Simulation summary

Formula & System & Functional & Remark & Result \\
\hline
amorphous mixed oxide of indium, gallium and zinc in the atomic proportions 1:3:6 & O atom (bonded to 1 In and 3 Zn; 2.73 Å from the defect) at an O vacancy holding one H (charge -1; as H on metal; the missing O was bonded to 1 Ga and 3 Zn; nearest metals Zn at 1.4 Å, Zn at 1.4 Å, Zn at 1.6 Å, Zn at 3.4 Å and Zn at 3.4 Å) & HSE06 on r2SCAN geometries & such values missed their lab check; a learned potential made the glass; metals trap two of the electrons, and in HSE06 such forms are almost never as stable as charge +1 & NQCC C_Q for ¹⁷O 2.41 MHz \\
gas-phase dissociation HfPh(OMe)3 → Hf(OMe)3 + Ph & - & PBE0-D3(BJ)//ωB97X-D3(BJ) & not checked against measurements & energy required to break the bond at T = 0 K 3.72 eV \\
isolated slab with 5 metal-atom layers built from bulk P42/nmc Hf$_{0.5}$Zr$_{0.5}$O$_{2}$ in the (101) orientation & hkl relative to a 3.6 Å × 3.6 Å × 5.2 Å cell, alternating Hf and Zr cation planes, each surface covered with 3 H$_{2}$O per 45 Å² cell & r2SCAN+rVV10 & the same calculation in HSE06 missed its lab check; it may have no barrier to the lower form; sensitive to the arrangement of H; only metastable; the k-mesh can miss a band edge & ionization energy from the bulk VBM at the surface with the higher vacuum level 6.51 eV; ionization energy from the bulk VBM at the surface with the lower vacuum level 6.22 eV \\
decomposition of surface-bound CH$_{2}$C(O)CHC(CH)O to surface-bound CH$_{2}$C(O)CHC(C)O and hydrogen adatom on Ru(10$\bar{1}$1) & - & rev-vdW-DF2 & - & C–H distance in the transition state, breaking bond 1.53 Å; rigid-slab imaginary frequency at the first-order saddle point, given as a positive number 774 cm⁻¹; Q$_{ads}$^TS (Bader, net) -1.38 e; ZPE(TS) − ZPE(reactant state) -0.11 eV \\
hydrogen interstitial (H_i) in amorphous In-Ga oxide with In:Ga = 1:1 & structure 8, 180 atoms per cell, E$_{F}$ = E$_{C}$, μ = ½E(H$_{2}$) & HISS & a learned potential made the glass; not checked against measurements & defect formation energy at the lowest-energy site, q = +1 -0.86 eV; formation energy at the most stable site in charge state -1 (hydride only at charge -1) 0.81 eV; ΔE$_{f}$ of OH adjacent to two trapped electrons at its lowest-energy site (q = -1) 0.54 eV \\
the reaction CCHCHCCHO* → CCHCHC* + HCO* on Ir(111) & - & optB88-vdW//rev-vdW-DF2 & the same calculation in rev-vdW-DF2 missed its lab check & E$_{TS}$ − E$_{IS}$, with the adsorbed reactant as initial state 0.73 eV \\
bare (100) face of TiN & C atom (bonded to 3 H and N; one of 8 alike) of intact adsorbed Hf(NMe2)4, at a coverage of 0.86/nm² & r2SCAN ΔSCF on r2SCAN+rVV10 geometries & not checked against measurements; the hole is probably overscreened in this small cell & C 1s core-level shift relative to C bonded to 3 H and N in gas-phase Hf(NMe2)4 (adsorbate-free surface's work function added) -1.60 eV; final-state (screening) part of the C 1s shift (relative to C bonded to 3 H and N in gaseous Hf(NMe2)4, after adding the adsorbate-free surface's work function) -1.94 eV \\
methylated amorphous SiO2 (a model of SiOCH), with 2.8 Si-CH3 and 1.4 OH per nm² & H2 adsorbed on a full inhibitor layer of hexafluoroacetylacetone (enol) (bound by Hhfac + OH* → C5HO2F6* + H2O; 0.7 per nm²), 1.45 nm² cell & r2SCAN+rVV10 & one patch of a glass that a learned potential made; the slab may have a lower form & shortest distance from the molecule's H to the surface's O 2.62 Å; total Bader charge of the adsorbed molecule 0.00 e \\